Calculated properties

1. Ta14AuS2 (R-3), (01-12) surface, ending in S over Ta: r²SCAN electron work function 3.75 eV
2. Ba3Al(BO3)3 (R-3), Ba vacancy: r2SCAN with HSE06 band edges ZPL of the conduction-band-to-defect transition (initial charge state -1) 4.44 eV, lattice relaxation energy for electron capture by the -1 charge state 1.19 eV, avg. phonon energy (e⁻ capture at q = -1) 90 meV, lower limit of the Huang-Rhys parameter for electron capture at q = -1 13.2, classical electron capture barrier for charge state -1 2.23 eV, E_em (radiative e⁻ capture, initial charge -1) 3.25 eV